First-principles data

[BKS (force field)] low cristobalite (silica): energy relative to the P1 structure = -163.6 meV/atom